Computed values

DFT (PBEsol) predicts that GaAgSeTe in Cc, #9 (under biaxial strain of +2.4% in the (001) plane, other dimensions fixed) has an avg. NN distance r_NN of 2.567 Å, a minimum first-shell distance around Se of 2.474 Å and a d_max from Se to its first coordination shell of 2.663 Å.